Calculated properties

With DFT (r2SCAN), we obtain for ScRu$_2$Au$_3$Zn$_4$ (space group R$\bar{3}$m) a density of 11.92 g/cm³, an energy above competing phases of 124 meV/atom, a cohesive energy of 3.53 eV/atom and a states at Fermi level of 0.45 per eV per atom.
With r2SCAN+rVV10, we obtain for Sr$_3$Fe$_2$O$_5$Cl$_2$ (space group I4/mmm) a density of 4.77 g/cm³ and a cohesive energy of 5.32 eV/atom.
Calculations on Li2Mn2OS2 (space group I4/mmm) with DFT (r2SCAN) yield a density of 3.22 g/cm³, an energy above competing phases of 73 meV/atom and a cohesive energy of 4.06 eV/atom.
Calculations on KAl(CO$_3$)$_2$ (space group R$\bar{3}$m) with r2SCAN+rVV10 yield a density of 2.83 g/cm³ and a cohesive energy of 5.82 eV/atom.
With r2SCAN+rVV10, we obtain for Na$_2$PbCl$_4$ (space group P4/mmm) a density of 3.55 g/cm³, an energy above competing phases of 109 meV/atom and a cohesive energy of 3.26 eV/atom.
Calculations on cesium orthoborate (space group Cmcm) (no spin) with DFT-PBE yield a density of 4.09 g/cm³ and a cohesive energy of 4.41 eV/atom.
Calculations on Bi$_2$MnGaO$_6$ (space group Pc) with r2SCAN+U+rVV10 yield a density of 8.23 g/cm³ and an energy above competing phases of 41 meV/atom.
Calculations on scheelite lanthanum niobate with DFT-PBEsol yield a density of 5.93 g/cm³. Experimentally, LaNbO4 (monoclinic, C2/c) has a density of 5.906 g/cm³ (powder, X-ray density, XRD unit cell).
Calculations on BaZn$_2$Ge$_2$ (space group I4/mmm) with r2SCAN+rVV10 yield a density of 6.46 g/cm³, an energy above competing phases of -43 meV/atom, a cohesive energy of 3.21 eV/atom and a states at Fermi level of 0.15 per eV per atom.
Calculations on NbV$_6$Ge$_6$ (space group P6/mmm) with DFT (r2SCAN) yield a density of 7.18 g/cm³, a cohesive energy of 4.83 eV/atom and a states at Fermi level of 0.574 per eV per atom.
Calculations on AgAl$_2$Cl$_7$ (space group Cc) with r2SCAN+rVV10 yield a density of 2.65 g/cm³, an energy above competing phases of 32 meV/atom and a cohesive energy of 3.57 eV/atom.
With DFT-PBE, we obtain for Hf$_4$TiGa$_3$ (space group I4/mcm) a density of 10.69 g/cm³, an energy above competing phases of 30 meV/atom, a cohesive energy of 5.28 eV/atom and a states at Fermi level of 1.08 per eV per atom.
Calculations on NiMn(CO$_3$)$_2$ (space group R$\bar{3}$) with r2SCAN+U yield a density of 4.02 g/cm³ and an energy above competing phases of 1 meV/atom.
With DFT (r2SCAN), we obtain for B2 ScIr (space group Pm-3m) a density of 11.89 g/cm³, a cohesive energy of 6.70 eV/atom and a states at Fermi level of 0.19 per eV per atom.
Calculations on magnesium selenite (space group P2$_1$3) with DFT-PBE yield a density of 4.03 g/cm³ and a cohesive energy of 4.25 eV/atom.
Calculations on Ga$_3$P$_4$H$_3$ (space group R3m) with DFT (r2SCAN) yield a density of 3.30 g/cm³ and a cohesive energy of 3.16 eV/atom.
Calculations on Nb2SeI5 (space group Cc) with r2SCAN+rVV10 yield a density of 5.61 g/cm³, an energy above competing phases of 60 meV/atom and a cohesive energy of 3.59 eV/atom.
Calculations on magnesium silicon arsenide (space group Pmc2$_1$) with DFT (r2SCAN) yield a density of 3.58 g/cm³ and a cohesive energy of 3.40 eV/atom.
Calculations on MnNiSn (space group F-43m) with r2SCAN+rVV10 yield a density of 7.62 g/cm³, a cohesive energy of 4.16 eV/atom and a states at Fermi level of 0.586 per eV per atom.
With DFT-PBE, we obtain for cobalt aluminate (space group Fd$\bar{3}$m) a density of 4.31 g/cm³, an energy above competing phases of 42 meV/atom and a cohesive energy of 5.82 eV/atom. As measured, it has a density of 4.37 g/cm³ (291 K).
Calculations on potassium lutetium tetrafluoride (space group Cmcm) with DFT (r2SCAN) yield a density of 4.36 g/cm³, an energy above competing phases of 75 meV/atom and a cohesive energy of 5.34 eV/atom. As measured, KLuF4 (phase not stated) has a density of 5.2 g/cm³.
With DFT (r2SCAN), we obtain for BAsO$_3$ (space group P2$_1$3) a density of 1.98 g/cm³, an energy above competing phases of 13 meV/atom and a cohesive energy of 5.41 eV/atom.
With DFT (r2SCAN), we obtain for MgSn$_2$F$_6$ (space group P$\bar{1}$) a density of 3.45 g/cm³ and a cohesive energy of 4.31 eV/atom.
Calculations on monticellite (calcium magnesium orthosilicate) (space group Pnma) with DFT (r2SCAN) yield a density of 3.06 g/cm³ and a cohesive energy of 6.05 eV/atom. Measurements on it find a density of 3.06 g/cm³ (monticellite (olivine type)).